Simulation summary

H-terminated diamond(100)-(2×1) with one H per dimer atom, etch step H2O2(g) → H2O (near the surface, with no covalent bond to it) + O (on a further C and a further H), with the surface's C-H parted (the first reaction of H2O2 near the C-C dimer bond of (*C)2(*CH)CH), lateral cell area of 1.01 nm² by ωB97M-V//r²SCAN+rVV10 (remark: r2SCAN+rVV10 missed its lab check on barriers; another bond may react more easily) → intrinsic activation energy (relative to the adsorbed reactant) 2.01 eV, energy of the transition state relative to the isolated reactants 1.82 eV, activation barrier in the reverse direction 5.02 eV, overall activation energy, taken as the largest climb from any state to a later one 2.01 eV
hydrogen-passivated silicon (111) surface outside the reaction site, reaction I* + H* → HI(g) (recombinative desorption) at two neighbouring top atoms (Ge-I and Ge-H), 1.15 nm² slab cell by RPBE//r²SCAN+rVV10 (remark: r2SCAN+rVV10 missed its lab check on barriers; no saddle was found) → activation energy 2.22 eV
β-Si3N4(0001) with NH2 and NH coverages of 6.0 and 6.0 nm⁻², etch step (*N)2(*NH)SiH + HF(g) → (*N)2(*NH)SiF + H2(g) (HF replacing H), periodic slab with a lateral area of 1.50 nm² by HSE06-D3(BJ)//r²SCAN+rVV10 with a ωB97M-V cluster correction (remark: r2SCAN+rVV10 missed its lab check on barriers) → energy barrier from the adsorbed reactants to the transition state 1.91 eV
bare InP(110), etch step *PH2 + *PH → *P + PH3(g) (PH3 forming from PH2 and a neighbouring PH; once the site has reacted with 3 HF), 1.47 nm² cell by rev-vdW-DF2//r²SCAN+rVV10 (remark: not checked against measurements; a higher saddle may lie on the way; the initial surface may have a lower form; the reference surface relaxed to a lower form; the saddle covers only a later part of the step) → activation energy 1.04 eV
amorphous GeS2, reaction S-S + NH3 → S-NH2 + H-S of one molecule with one S-S bond, at the bond with the lowest transition state found by r²SCAN on r²SCAN+rVV10 geometries (remark: barely checked against measurements; a learned potential made the glass; probably about 0.2 eV too low, to judge by coupled cluster on molecules; includes the molecule's move from another atom, where it may react more easily) → barrier to reaction from the molecule's energetically most favourable state beside the bond 2.01 eV
(101)-oriented α-cristobalite SiO2 with 4.9 single surface silanol groups per square nanometer, etch step (*O)3SiF + H2O(g) → (*O)2SiF(OH) + *OH (H2O breaking the Si-O back bond; biaxially strained by -2%), periodic slab with a lateral area of 1.57 nm² by HSE06-D3(BJ)//r²SCAN+rVV10 with a CCSD(T) cluster correction (remark: r2SCAN+rVV10 missed its lab check on barriers; a higher saddle may lie on the way) → energy barrier from the adsorbed reactants to the transition state 2.01 eV, E(TS) − E(separated reactants) 1.36 eV, backward activation energy E_a,b 1.26 eV
SnF4(001), ligand transfer F* + Sn(acac)2 → acac* + SnF(acac), which hands acac to a top Sn atom (originally bonded to 6 F), 1.65 nm² cell by HSE06-D3(BJ)//r²SCAN+rVV10 (remark: r2SCAN+rVV10 missed its lab check on barriers; a higher saddle may lie on the way; the saddle covers only a later part of the step) → E_TS − E_IS 0.03 eV, energy of the transition state relative to the isolated reactants -1.34 eV, E_a,overall (largest rise from any state to a later one, incl. desorption) 0.79 eV
chlorine-terminated rutile TiO2 (110) facet with 2.6 bridging and 2.6 singly coordinated Cl per nm², etch step *TiCl2 + HF(g) → *TiCl2-F + H (on 1 O), where F is shared with Ti (HF splitting its H-F bond), initial bond lengths of one Ti at the site: Ti–O 1.83, 1.84, 1.96, 2.01 Å and Ti–Cl 2.47, 2.50 Å, 1.15 nm² cell by RPBE//r²SCAN+rVV10 (remark: not checked against measurements; a higher saddle may lie on the way; includes the strain of a crowded layer; sensitive to the slab's thickness; the saddle covers only a later part of the step) → intrinsic activation energy (relative to the adsorbed reactant) 1.11 eV, energy of the transition state relative to the isolated reactants 0.88 eV
bare rutile SnO2(110), ligand transfer O* + NbF5 → O-NbF4* + F*, which hands F to a top Sn atom (originally bonded to 5 O), 1.29 nm² cell by rev-vdW-DF2//r²SCAN+rVV10 (remark: not checked against measurements; sensitive to the slab's thickness; the ligand ends on another atom; the saddle may be that of another motion) → intrinsic activation energy (relative to the adsorbed reactant) 0.18 eV, energy of the transition state relative to the isolated reactants -1.69 eV, activation barrier in the reverse direction 0.56 eV, overall activation energy, taken as the largest climb from any state to a later one 0.18 eV
clean (110) surface of GaP, etch step (*P)2(*PH)GaCl → the surface without it + GaCl(g) (GaCl leaving; once the site has reacted with 1 HCl), lateral cell area of 1.25 nm² by rev-vdW-DF2//r²SCAN+rVV10 (remark: not checked against measurements; a spin crossing wasn't calculated; a structure isn't fully relaxed; it's only for a move to another site; its electronic state is in doubt; the saddle may be that of another motion) → activation energy 2.69 eV, reverse activation energy from the adsorbed products 1.14 eV
clean GaSb(110), reaction Si2H6(g) → SiH3* + SiH3* (dissociative adsorption; SiH3 goes to the Sb atom and SiH3 to the Ga atom) at two bonded surface atoms (bare Ga and bare Sb), 1.58 nm² cell by rev-vdW-DF2//r²SCAN+rVV10 (remark: r2SCAN+rVV10 missed its lab check on barriers) → activation barrier from the adsorbed state 1.53 eV, apparent activation energy (TS relative to the separated reactants) 1.05 eV, ΔE‡_rev 1.76 eV, overall reaction barrier, maximum energy rise from any state to a subsequent state 1.53 eV
clean Ge(001)-2×1, reaction Sn (second layer) + Ge (top layer) → Sn (top layer) + Ge (second layer) (direct exchange between the top two layers; the two bonded atoms swap places directly, with no adatom or vacancy to help), 2.56 nm² cell by rev-vdW-DF2//r²SCAN+rVV10 (remark: not checked against measurements; a bare dimer is flat rather than buckled in some state; a structure isn't fully relaxed; its electronic state is in doubt) → activation energy (largest minimum-to-saddle rise) 1.01 eV, activation energy of the reverse step, largest rise from a minimum to a saddle 1.22 eV